compound; case; functional; remark; energy relative to the polar Pca21 phase [meV per formula unit]
Al/Nb co-substituted ZrO2 (monoclinic, P21/c) with cation fractions of 12.5% and 12.5%, respectively; zero stress, one Zr24Al4Nb4O64 special quasirandom structure (SQS); HSE06 on r2SCAN+rVV10 geometries; not checked against measurements; -58.6
dual cation-doped m-Hf0.5Zr0.5O2 (P21/c) with Al on 12.5% and Si on 6.25% of cation sites and charge-compensating vacancies on 3.12% of O sites; zero stress, one Hf13Zr13Al4Si2O62 special quasirandom structure (SQS); DFT (r2SCAN); "not checked against measurements; the polar phase is strongly distorted"; -96.9
P42/nmc-phase ZrO2 with 6.25% Ce on the cation sublattice, dopants filling neighbouring cation planes one by one, the planes normal to the c axis of the polar phase; unstrained Zr30Ce2O64 supercell; DFT (PBEsol); the same calculation in r2SCAN+rVV10 missed its lab check; 12.0
antipolar o-HfO2 (Pbca) with C substituted at 6.25% of the cation sites; zero stress, one Hf30C2O64 special quasirandom structure (SQS); DFT (r2SCAN); not checked against measurements; -6.5
tetragonal P42/nmc phase of Hf0.5Zr0.5O2 with Si on 3.12% of the cation sublattice and charge-uncompensated vacancies on 1.56% of the O sublattice; zero stress, one Zr16Hf15SiO63 special quasirandom structure (SQS); HSE06 on r2SCAN+rVV10 geometries; the same calculation in r2SCAN+rVV10 missed its lab check; 13.0
O-deficient t-Hf0.25Zr0.75O2 (P42/nmc) with 4.69% of O sites vacant and uncompensated; zero stress, one Zr24Hf8O61 special quasirandom structure (SQS); DFT-LDA; the same calculation in r2SCAN+rVV10 missed its lab check; 14.8
Zn-doped, O-deficient tetragonal Hf0.5Zr0.5O2 (P42/nmc) with Zn on 6.25% of cation sites and compensating vacancies on 3.12% of O sites; zero stress, one Hf15Zr15Zn2O62 special quasirandom structure (SQS); r2SCAN+rVV10; this method missed its lab check; 5.7
monoclinic (P21/c) HfO2 with Co on 9.38% of the cation sites and compensating vacancies on 4.69% of the O sites; stress-free, one quasi-random Hf29Co3O61 cell; r2SCAN+rVV10; not checked against measurements; -36.5
antipolar orthorhombic (Pbca) Hf0.5Zr0.5O2 with uncompensated vacancies on 1.56% of the O sites; stress-free, one quasi-random Hf16Zr16O63 cell; DFT (PBEsol); not checked against measurements; -15.7
non-polar orthorhombic (Pbcn) HfO2 with Be on 6.25% of the cation sites and compensating vacancies on 3.12% of the O sites; stress-free, one quasi-random Hf30Be2O62 cell; HSE06 on r2SCAN+rVV10 geometries; not checked against measurements; 8.1
tetragonal (P42/nmc) ZrO2 with Gd on 3.12% of the cation sites, Ga on 3.12% of the cation sites and compensating vacancies on 1.56% of the O sites; stress-free, one quasi-random Zr30GdGaO63 cell; DFT (r2SCAN); the same calculation in r2SCAN+rVV10 missed its lab check; -4.0
tetragonal Hf0.5Zr0.5O2 in P42/nmc with Y at 6.25% and Gd at 6.25% of the cation sites and O vacancies at 3.12% of the O sites for charge neutrality; zero stress, one Hf14Zr14Y2Gd2O62 special quasirandom structure (SQS); DFT-LDA; "the same calculation in r2SCAN+rVV10 missed its lab check; the tetragonal cell is distorted, and is tetragonal only on average; nearer to cubic than to tetragonal"; -41.6